Computed values

Within r2SCAN+rVV10, a surface Cu atom (bonded to 9 Cu, and to Si of the adsorbate; level with the adsorbate-free surface's top heavy atom) beside intact adsorbed SiF3 on adsorbate-free Cu (111) facet (coverage 1.14 per nm²) is found to have a shortest bond length Cu-Cu of 2.51 Å, a longest bond length Cu-Cu of 2.54 Å and a bond length Cu-Si (to the adsorbate) of 2.26 Å.